DFT results

| Formula | Space group | System | Theory | Remark | Substitution energy [eV] |
|---|---|---|---|---|---|
| Al₄CoIr₂La | R3̄m | Rh replacing Ir, 1 of 8 replaced | HSE06 | - | -0.1 |
| Al₄As₇Ga₄P | R3 | Sn replacing Al (site 2 of 2), 1 of 8 replaced | LDA | doubtful: it includes the strain energy of another functional's geometry | 1.1 |